r2SCAN+rVV10 run on Br2ClInSn (Imm2) finished: average electron effective mass = 0.26 m0
r²SCAN run on Sr2ZnPtO6 (I4/m) finished: formation energy per atom = -1.8 eV atom⁻¹